Simulation summary

Within HSE06, Ru2Al3Ga (space group C2) (remark: doubtful: two programs disagree under PBEsol) is found to have an enthalpy of mixing ΔH_mix from the Fddd end members RuAl₂ and RuGa₂ of -5.813 meV/atom.